[r²SCAN] PtAgZn6 (space group P-6m2, #187): atomic volume = 14.4 Å^3/atom
[Stillinger-Weber (force field)] Cd6Te5Se (space group P31m, #157): atomic volume = 32.9 Å^3/atom
[AM05] ordered Ba0.5Ca0.5ZnSi (space group P-3m1, #164): atomic volume = 23.0 Å^3/atom
[GGA-PBEsol] hafnium trialuminide (space group Pm-3m, #221), at 12 GPa: atomic volume = 15.2 Å^3/atom